Cu [No. 225], pair of carbon and oxygen interstitials, cell with 108 lattice sites, solute–solute distance 3.75 Å, 1 bridging host atom, C 6-fold and O 6-fold coordinated to Cu
functional: RPBE on rescaled r2SCAN geometries
remark: not checked against measurements
binding energy (positive for attraction): 0.114 eV

Al [No. 225], Cu_Al–F_Al pair (with F off-center), cell with 108 lattice sites, actual separation 4.51 Å, nominal site separation 4.88 Å, 1 bridging host atom, F 3-fold coordinated to Al
functional: r²SCAN
remark: this method missed its lab check on indium's pairs in Cu and Ag; may include binding to the vacancy beside F; may not be converged with the k-mesh
binding energy (positive for attraction): 0.034 eV